First-principles data

formula, symmetry, theory, result, experimental value
LuSbO4, C2/c, SevenNet-l3i5 (machine-learned potential), Debye temperature Θ_D from the average sound velocity 439.0 K, -
strontia (SrO), P6_3/mmc, PBEsol, "lattice thermal conductivity at 300 K, averaged over x, y and z 8.068 W/(m·K); phonon thermal conductivity perpendicular to the c-axis at 300 K 7.688 W/(m·K); lattice thermal conductivity in the c direction at 300 K 8.828 W/(m·K); lattice thermal conductivity (κ_xx + κ_yy + κ_zz)/3 at 300 K with one isotope per element 8.091 W/(m·K)", "SrO (Fm-3m): thermal conductivity = 10 W/(m K) (ceramic, 298 K); SrO (rocksalt, Fm-3m): thermal conductivity = 0.12 W/(cm K) (298 K)"